| crystal | case | functional | remark | net Bader charge on the adsorbate's original atoms [e] | vacuum level shift on adsorption [eV] |
|---|---|---|---|---|---|
| H2O adsorbed on bare β-Si3N4(0001) | coverage 0.67 per nm², reacted: split into OH (on Si) and H (on N), 1 O-H bond opened | r2SCAN+rVV10 | the surface is metastable, as it has a lower form | -0.44 | -0.01 |